First-principles data

nickel(II) telluride (NiTe) in P4/nmm, no. 129, (001) surface plane
functional: RPBE
RPBE-calculated hydrogen adsorption energy ΔE_H*: 0.58 eV

copper monotelluride (CuTe) in P3m1, no. 156
functional: r2SCAN+D4
compression modulus: 52 GPa

W₃Mo₃Te₈ in R3, no. 146
functional: r²SCAN
G-modulus: 15 GPa
Young's modulus E: 40 GPa

B₂ONH in Pnma, no. 62
functional: r2SCAN+rVV10
calculated minimum vertical gap between the valence and conduction bands: 5.69 eV

Ni₂PtCuSi₄ in Pm, no. 6, without spin polarization
functional: r²SCAN
volume per atom: 13.1 Å^3/atom

Cs₄Ge₄Ta₂O₁₅ in R3̄m, no. 166
functional: r²SCAN
magnetic moment: 0.00 μB/atom

cadmium uranate (CdUO₄) in Cmmm, no. 65
functional: r²SCAN
magnetic moment: 0.00 μB/atom

Cu₉O₂ in Immm, no. 71
functional: r²SCAN
ΔEf: -0.16 eV/atom

Mg₂Ta₂Mo₃Si₂N₁₀ (001) in C2/m, no. 12
functional: r²SCAN
workfunction: 3.71 eV

danburite (CaSi₂B₂O₈)
functional: DD-RSH-CAM
calculated band-gap energy: 10.20 eV

Cs₂₀Na₂Cu₈TiNb₈MoTe₄₀ in C2, no. 5
functional: r2SCAN+rVV10
volume per atom: 39.1 Å^3/atom

Sc₂BO (150) in Cmcm, no. 63
functional: r²SCAN
workfunction: 3.69 eV